1. amorphous Al2O3 with 7.2 OH per nm², reaction O-[C3H9Si]* + MoCp2H2 → O-MoH(C5H5)2* + [C3H9Si]H (MoCp2H2 = bis(cyclopentadienyl)dihydridomolybdenum) at a full inhibitor layer of (dimethylamino)trimethylsilane (bound by SiMe3(NMe2) + H* → SiC3H9* + C2H7N; 2.7 per nm²), 1.11 nm² cell, gas at 10 Pa: transition-state theory on optB88-vdW//r2SCAN+rVV10 (remark: not checked against measurements; one patch of a glass that a learned potential made; the slab has a lower form; with estimated vibrations) log10 of the rate coefficient for desorption of the gaseous product in s⁻¹ at 250 °C 12.6